DFT results

PBEsol+D3(BJ) predicts that aluminum tetraoxycarbide (Al₄CO₄) (space group Cmc2₁, orthorhombic) (+2% uniaxial strain along [010]) has an orientationally averaged electronic relative permittivity εr,∞ of 3.343 and a n∞ (orientational average) of 1.829. In the lab, unstrained Al4CO4 (orthorhombic) shows a refractive index of 2.01 (at 589 nm, greatest principal value). DFT-r2SCAN gives cadmium mercury zinc sulfide (Cd₂HgZn₃S₆) (space group P3m1, trigonal) (+2% biaxial strain in the (10-10) plane) (remark: doubtful) an orientationally averaged electronic relative permittivity εr,∞ of 6.007 and a n∞ (orientational average) of 2.451. DFT-PBEsol predicts that Sr4Sb2O (space group I4mm) (-1% uniaxial strain along [001]) (remark: doubtful) has an orientationally averaged electronic relative permittivity εr,∞ of 8.752 and a n∞ (orientational average) of 2.958. DFT-r2SCAN predicts that Ag2GaBSe4 (space group I-4) has an orientationally averaged electronic relative permittivity εr,∞ of 7.967 and a n∞ (orientational average) of 2.822. DFT-PBEsol gives Cs1 In1 O4 Rb1 Tl1 (space group P2/m, monoclinic) an orientationally averaged electronic relative permittivity εr,∞ of 4.913 and a n∞ (orientational average) of 2.216. DFT-PBEsol predicts that Be2Cd2SeTe3 (space group Amm2) (remark: doubtful) has an orientationally averaged electronic relative permittivity εr,∞ of 8.111 and a n∞ (orientational average) of 2.848. r²SCAN+D3(BJ) predicts that magnesium sulphide (MgS) (space group P6₃mc, hexagonal) (at 10 GPa) has an orientationally averaged electronic relative permittivity εr,∞ of 3.835, a n∞ (orientational average) of 1.958 and an optical anisotropy Δn (ne − no) of 0.003. Experimentally, MgS (Fm-3m) at ambient pressure has a refractive index of 2.271 (at 589 nm, 298 K). Experimentally, MgS (rock-salt, Fm-3m) at ambient pressure has an electronic permittivity of 5.11. AK13 gives barium tin sulfide (Ba₂SnS₃) (space group C2/c, monoclinic) an orientationally averaged electronic relative permittivity εr,∞ of 5.132 and a n∞ (orientational average) of 2.265. DFT-PBEsol predicts that NaCl-type magnesium selenide (-1.5% uniaxial strain along [111]) has an orientationally averaged electronic relative permittivity εr,∞ of 6.631, a n∞ (orientational average) of 2.575 and an optical anisotropy Δn (ne − no) of -0.004. In the lab, unstrained MgSe (rock salt, Fm-3m) shows an electronic permittivity of 5.9 and a refractive index of 2.44 (at 589 nm). DFT-PBEsol gives calcium tin sulfide (Ca₂SnS₃) (space group Immm, orthorhombic) an orientationally averaged electronic relative permittivity εr,∞ of 9.128 and a n∞ (orientational average) of 3.021. DFT (LDA) predicts that radium bismuth oxide (RaBi₂O₆) (space group P-31m, trigonal) has an orientationally averaged electronic relative permittivity εr,∞ of 4.242 and a n∞ (orientational average) of 2.060. DFT-PBEsol gives strontium tin lead telluride (SrSnPbTe₃) (space group Imm2, orthorhombic) (remark: doubtful) an orientationally averaged electronic relative permittivity εr,∞ of 18.99 and a n∞ (orientational average) of 4.358.